With PBEsol+U+V, we obtain for Sc₆WO₁₂ [R-3, rhombohedral] (element: W) a mean linear-response U of 3.97 eV, a metal–ligand Hubbard ⟨V⟩ (LR) of 1.00 eV and a d-projected weight at the valence-band maximum (VBM) within PBEsol+U+V of 2 %.
With PBEsol+U+V, we obtain for Y₂Ni₂O₇ [Fd-3m, cubic] (element: Ni) a mean linear-response U of 10.24 eV, a metal–ligand Hubbard ⟨V⟩ (LR) of 1.56 eV and a d-projected weight at the valence-band maximum (VBM) within PBEsol+U+V of 2 %.